formula; case; functional; remark; result
clean (0001) surface of cobalt; "reaction [C6H5N]H* + Hf(NMe2)4 → [C6H5N]Hf(NMe2)3* + HNMe2 (Hf(NMe2)4 = tetrakis(dimethylamido)hafnium) at a full inhibitor layer of aniline (bound by aniline → C6H6N* + ½ H2; 2.0 per nm²), less one molecule per cell,, 1.47 nm² supercell"; r2SCAN+rVV10; -; "Bader net atomic charge of the reacting H at the saddle point 0.46 e; Bader net atomic charge of the reacting Hf at the saddle point 2.52 e"
adsorbed SiH3OC(CH3)(CHC(CH3)(O)) on Ni(111); -; rev-vdW-DF2; "this method missed its lab check on binding energies; a lower, chelated state may have been missed; some starts fell apart, so it may be short-lived"; "free energy of adsorption with harmonic vibrational contributions at 200 °C and 10 Pa 0.50 eV; free energy of adsorption with harmonic vibrational contributions at 300 °C and 10 Pa 0.77 eV; free energy of adsorption with harmonic vibrational contributions at 400 °C and 10 Pa 1.03 eV"
amorphous indium gallium oxide with an atomic In:Ga ratio of 1:1; Ga atom (bonded to 4 O at 1.80 to 1.89 Å) (the lower in coupling of 2 such), pristine, quenched model 4; r²SCAN; "such values missed their lab check; a learned potential made the glass"; "⁷¹Ga NMR quadrupolar coupling parameter C_Q -16.1 MHz; η (EFG) 0.69"
the reaction Al(CH3)2Cl* → Al(CH3)2* + Cl* on Al-terminated γ-TiAl(110); -; harmonic transition-state theory on optB88-vdW//rev-vdW-DF2; "the same calculation in rev-vdW-DF2 missed its lab check on barriers; a lower minimum than the products' lies just after the saddle"; log10 of the backward rate constant in site⁻¹ s⁻¹ at 300 °C and unit coverages 12.8
polar orthorhombic (Pca21) ZrO2 with Ti on 6.25% of the cation sites; clamped to the polar phase's (001) plane at -1% biaxial strain, in its own lowest orientation, one quasi-random Zr30Ti2O64 cell; r2SCAN+rVV10; not checked against measurements; "smallest of the three pseudocubic lattice parameters 4.990 Å; intermediate pseudocubic lattice parameter 5.098 Å; longest edge of the pseudocubic cell 5.212 Å"
polar o-phase (Pca21) HfO2 (101) film with 6 layers of metal ions and vacuum on both sides; [001] polar axis, 1×2 in-plane supercell, 1 extra O²⁻ on the positive surface and 1 missing from the negative surface per 73 Å²; r2SCAN+rVV10; not checked against measurements; "surface energy (mean of both faces) 2.14 J/m2; relative energy ΔE referenced to monoclinic P21/c bulk 854.5 meV per cation; parent bulk phase energy with the monoclinic (P21/c) bulk set to zero 44.8 meV per cation; E(film with charges on its faces) − E(bare film), per charge pair -1.864 eV; vacuum level (VL) offset of the +P face with respect to the −P face 0.27 eV; ionisation potential shift relative to the clean slab (measured from the bulk valence band maximum, averaged over the two faces) 0.15 eV"
amorphous 10:1:1 indium-gallium-zinc oxide; "11 O atoms (those within 4 Å of the defect) at interstitial H (charge -1; as H on metal; nearest metals In at 1.8 Å, In at 2.0 Å, Ga at 3.2 Å, In at 3.3 Å and Zn at 3.5 Å)"; r²SCAN; "not checked against measurements; a learned potential made the glass; usually not the lowest form at this charge; without the cell's charged background, about 0.2 eV higher per unit of positive charge"; site-averaged initial-state O 1s CLBE shift relative to the same sites without the defect -0.17 eV
Ga2O3 in the amorphous phase; "O atom (bonded to 3 Ga; 3.24 Å from the defect) at an O vacancy holding one H (charge -1; as H on metal; the missing O was bonded to 3 Ga; nearest metals Ga at 1.7 Å, Ga at 1.9 Å, Ga at 2.2 Å, Ga at 2.7 Å and Ga at 3.2 Å)"; r²SCAN; "not checked against measurements; a learned potential made the glass; metals trap two of the electrons, and in HSE06 such forms are almost never as stable as charge +1; without the cell's charged background, about 0.2 eV higher per unit of positive charge; with the core hole its sign may differ"; "initial-state O 1s core-level shift (CLS) from the mean O binding energy in the defect-free film 0.28 eV; ΔE_B(O 1s, initial state) with respect to the same site in the defect-free cell 0.15 eV"
CH3C(O)CHC(O)O(ads) → CH3C(CH)O(ads) + CO2(ads) on Cu(111); -; rev-vdW-DF2; this method missed its lab check; activation energy (E_a) relative to the adsorbed reactant state 0.76 eV
ferroelectric orthorhombic (Pca2_1) Hf0.5Zr0.5O2(001) sandwiched between RhAl(110) electrodes under short-circuit conditions; thickness = 8 cation planes, ordered alloy configuration, misfit strain applied to the CsCl-type RhAl electrodes, abrupt interfaces and a single domain assumed, polarization w.r.t. nonpolar cubic fluorite; TASK on r2SCAN+rVV10 geometries; "the same calculation in r2SCAN+rVV10 missed its lab check; includes any change in the interface's bonding"; electron barrier change ΔΦ_n upon polarization switching (away from the electrode minus toward it) -0.43 eV
bare amorphous InGaZnO4; "surface Zn atom (bonded to 3 O, and to O of the adsorbate; 2.7 Å below the adsorbate-free surface's top heavy atom) beside intact adsorbed H2O2, coverage 0.86 per nm²"; r2SCAN ΔSCF on r2SCAN+rVV10 geometries; "its lab check passed, but had no case like this; one small patch, and a learned potential made the glass; at best metastable, as a reacted form is lower"; "ΔE_B(Zn 2p3/2) relative to the substrate line 0.10 eV; Zn 2p3/2 XPS shift due to initial-state effects, measured from the substrate's own peak -0.12 eV; final-state (screening) contribution to the Zn 2p3/2 binding energy shift from the substrate line 0.22 eV"
CHNC adsorbed on Co/Si-terminated CoSi(100); -; rev-vdW-DF2; -; "shortest adsorbate-to-substrate C–Co bond distance 1.81 Å; shortest adsorbate-to-substrate C–Si bond distance 1.90 Å; max. C-N bond length (adsorbate) 1.40 Å; length of the C–H bond in the adsorbed state 1.10 Å"
the gas-phase dissociation SiCl3(NMe2) → SiCl2(NMe2) + Cl; -; r2SCAN-D4//ωB97X-D3(BJ); not checked against measurements; BDE(0 K) 4.58 eV
Li-Ti co-doped wurtzite AlN with 8.33% Li and 16.7% Ti on the cation sites; fully relaxed, single Al36Ti8Li4N48 SQS; LDA; not checked against measurements; "unit-cell edge length a 3.141 Å; c lattice parameter 4.909 Å"
gas-phase dissociative ionization e⁻ + WF5(SMe) → WF5 + SMe⁺ + 2 e⁻; -; r2SCAN-D4//ωB97X-D3(BJ); not checked against measurements; thermochemical threshold at 0 K 11.73 eV
freestanding (100)-oriented film of rocksalt ZnO (Fm-3m, 4 cation layers thick); bare surfaces; LDA on r2SCAN+rVV10 geometries; not checked against measurements; "surface energy (mean of both faces) 0.97 J/m2; energy referenced to the bulk hexagonal wurtzite (P63mc) crystal 490.9 meV per cation; energy of the crystal that it was cut from relative to the bulk wurtzite (P63mc) phase 216.6 meV per cation; absolute value of the vacuum-level discontinuity across the film 0.00 eV"
gas-phase dissociative electron attachment e⁻ + PtMe3(OH) → PtMe3 + OH⁻; -; CCSD(T)//ωB97X-D3(BJ); not checked against measurements; thermochemical threshold at 0 K 1.42 eV
hcp Ru(0001) / Y-terminated C15 Al2Y(111) junction; stack given from the bottom up, 4/1 in-plane cell matching, maximum strain 1.3%, parallel close-packed rows; PBEsol + Landauer transport; "the same calculation in r2SCAN missed its lab check on sharp joins of pure metals; an idealized interface"; "AR 2.50 fΩ m²; electron reflection coefficient R (mean), bottom Ru side incidence 84.8 %; mean electron reflection probability for incidence from the upper Al2Y 40.7 %; G/A (Landauer) 0.2505 ×10¹⁵ S/m²"
elementary step cyclo[CCHCHCHCHCH]* → cyclo[CCCHCHCHCH]* + H* on the Rh(111) surface; -; optB88-vdW//rev-vdW-DF2; not checked against measurements; reaction energy relative to isolated adsorbed species, without coadsorbate interactions 0.28 eV
wurtzite AlN with Zn on 16.7% of the cation sites and Ti on 16.7% of the cation sites; (0001) film at +3% biaxial strain, one quasi-random Al32Zn8Ti8N48 cell; PBEsol; not checked against measurements; stiffened longitudinal acoustic velocity along c 8.01 km s⁻¹
gaseous FeI2(CO)2; name: dicarbonyldiiodoiron; r2SCAN-D4//ωB97X-D3(BJ); "not checked against measurements; probably a little low, as the bonds to iodine come out too short"; vertical detachment energy (VDE) of the anion 3.23 eV
gas-phase dissociative ionization e⁻ + TaF4(OiPr) → TaF3(OiPr)⁺ + F + 2 e⁻; -; B2GP-PLYP-D3(BJ)//ωB97X-D3(BJ); not checked against measurements; thermochemical threshold at 0 K 12.42 eV
thermal ALD of RuAl on Al-terminated RuAl(100) from Ru(chd)(CO)3, then Al(CH3)2Cl, then H2; doses: 10 Pa for 2 s then 100 Pa for 10 s then 100 Pa for 10 s, with 5 s purges, chd: 1,3-cyclohexadiene; a mean-field microkinetic model on RPBE//rev-vdW-DF2 (worse than guessing on published processes); "this model missed its lab check; growth from the precursor alone may be false; the model has no sink for the precursor's carbon, so any that stays limits growth; no growth of RuAl, with solid C favoured; that may be false, as this functional puts deposition too far uphill; not yet steady"; "net GPC (Al, 200 °C) 0.015 atoms/nm²; net GPC (Ru, 200 °C) 0.00 atoms/nm²"
Ti(C6H6)2/purge/SiH3CH3/purge sequence for thermal TiSi2 ALD on C54-TiSi2(111) with Si termination; doses: 10 Pa for 2 s then 100 Pa for 10 s, with 5 s purges; a mean-field microkinetic model on optB88-vdW//rev-vdW-DF2 (worse than guessing on published processes); "this model missed its lab check; the model has no sink for the precursor's carbon, so any that stays limits growth; saturation is unsure, as dense layers rebuild the surface; no growth of TiSi2, with solid SiC favoured; that may be false, as this functional puts deposition too far uphill; the lack of growth may be false, as a ligand can't leave in the model"; "net GPC (Si, 100 °C) 0.00 atoms/nm²; net GPC (Ti, 100 °C) 0.00 atoms/nm²"